According to RPBE on rescaled r2SCAN geometries, a free-standing 0.72 nm thick (0001) film of TaN (space group P-6m2) (5 atomic layers, both faces Ta-terminated, with 6.7 N atoms/nm² adsorbed in an ordered layer on the top face, 300 K, current along [1-100]) (remark: not checked against measurements) has a G_ball/W (ΔE_F = -0.2 eV) of 7.44 G₀/nm, a G_ball/W (ΔE_F = -0.1 eV) of 7.18 G₀/nm, a G_ball/W (ΔE_F = +0.1 eV) of 6.02 G₀/nm and a G_ball/W (ΔE_F = +0.2 eV) of 5.75 G₀/nm.
At the DFT (r2SCAN) level, a defect pair of O at an interstitial site and O at an interstitial site (O_i–O_i) in β-Si3N4 (space group P63/m, #176) (charge 0, C1 symmetry, local vibrational mode: the 2nd highest of 2 found about its light atoms, in a phonon gap) (remark: its lab check passed, but had no case like this; further local modes may be missing; may lie within the host's longitudinal optical band) shows a harmonic frequency of 774 1/cm and a ν̃_harm (¹⁴N → ¹⁵N at the defect's N) of 766 1/cm.